We ran DFT (PBEsol) on Bi2Fe2Ra in I4/mmm, No. 139 (lattice fixed to that of RaMn2Bi2) and found that its density of states within about 0.2 eV of the Fermi level is 1.353 states/eV per atom, its spin polarisation near the Fermi level is -62.36 %, its largest spin moment on one atom is 2.730 μB and its orbital moment of the most magnetic element is 0.195 μB.
When AlB3N3P in Amm2 is calculated with hybrid DFT (HSE06), the computed band gap is 0.00 eV.
When Co6GeV in P4/mmm, No. 123 is calculated with DFT (PBEsol), the lattice constant a is 3.552 Å, the lattice constant c is 6.803 Å, the density is 9.230 g/cm³, the mean distance to the nearest neighbour is 2.453 Å, the shortest distance from Co to its first shell of neighbours is 2.446 Å and the longest distance from Co to its first shell of neighbours is 2.512 Å.
When CaTcF6 in P312 is calculated with PET-MAD-S 1.6 (machine-learned potential) (remark: without LO-TO splitting), the top optical phonon is 607 cm-1.
We ran Tersoff (force field) on GeSi13 in Cm (-0.8% uniaxial strain along [010]) and found that its energy relative to the unstrained cell is 0.568 meV/atom and its uniaxial stress, positive in tension is -1.108 GPa.
We ran DFT (PBEsol) on HoPo in I4/mmm (remark: doubtful) and found that its lattice constant a is 4.500 Å and its longest distance from Ho to its first shell of neighbours is 3.182 Å.
When ZnN6 in C2 (at 2 GPa) is calculated with DFT (r2SCAN), the volume is 12.9 Å³/atom.
We ran DFT (PBEsol) on Fe3Ir in P6_3/mmc, No. 194 and found that its energy of formation is -0.08 eV/atom.
When BiP3Rh4S4 in P1, No. 1 (P1 site ordering, fraction of unlike pairs = 42%) is calculated with PET-OMAD-S+D3(BJ) (machine-learned potential), the volume is 15.5 Å³/atom.
We ran DFT (r2SCAN) on Au2PbSe4Si in I222, No. 23 (lattice fixed to that of BaAu2SiSe4) and found that its mean electron mass is 0.52 m_e.
We ran HSE06+D3(BJ) on AsSe in F-43m, No. 216 (at 4.5 GPa) and found that its density of states within about 0.2 eV of the Fermi level is 0.504 states/eV per atom and its mean Fermi velocity is 8.932 10⁵ m/s.
When Cu2LaLuO4 in P-3m1, No. 164 is calculated with SevenNet-l3i5 (machine-learned potential), the lowest optical phonon at the zone centre (negative if imaginary) is 29.47 cm⁻¹.
We ran DFT (PBEsol) on Ni3PSr4 in Pmm2, No. 25 (lattice fixed to that of Sr4Pt3P) and found that its bulk modulus is 29 GPa.
We ran hybrid DFT (HSE06) on Cu3Au-type Ir3V (at 2 GPa) and found that its computed band gap is 0.00 eV.
When AgCd2MgTe4 in Ama2, No. 40 is calculated with PET-MAD-S 1.6 (machine-learned potential), the lowest optical phonon at the zone centre (negative if imaginary) is 27.00 cm⁻¹.
When CdSe4Te2Zn5 in P31m, No. 157 is calculated with DFT (r2SCAN), the volume is 25.6 Å³/atom.